First-principles data

We ran SCAN on SrRh2SiGe in P4/nmm (remark: doubtful: it includes the strain energy of another functional's geometry) and found that its relative total energy (Cm phase taken as zero) is 84.47 meV atom⁻¹. When K2TaNbO6 in P4/mmm is calculated with HSE06 hybrid DFT (remark: doubtful: it includes the strain energy of another functional's geometry), the relative total energy (Cm phase taken as zero) is 4.68 meV atom⁻¹.